r2SCAN meta-GGA run on S on N's site with added H near the interface of Al2O3 on GaN(0001), 4.1 Å into the GaN from interface 1, the Ga face, (0001), of GaN against Al2O3 (remark: one site in one model; its depth differs with its charge; not checked against measurements) finished: binding energy (positive if bound) relative to interstitial H 5.1 Å into the GaN (Fermi level at the VBM of GaN) = 0.50 eV, binding energy (positive if bound) relative to interstitial H 5.1 Å into the GaN (Fermi level at mid-gap of GaN) = 0.50 eV
r2SCAN meta-GGA run on near-interface V_N–H defect in the Al2SiO5/GaN(0001) stack, 0.8 Å into the GaN from interface 2, the N face, (000-1), of GaN against Al2SiO5 (remark: one site in one model; includes a wider rearrangement of the stack; the passivant doesn't stay bonded at the defect; its depth differs with its charge; not checked against measurements) finished: binding energy (positive if bound) relative to interstitial H 5.1 Å into the GaN (Fermi level at the VBM of GaN) = 1.20 eV, binding energy (positive if bound) relative to interstitial H 5.1 Å into the GaN (Fermi level at mid-gap of GaN) = 1.46 eV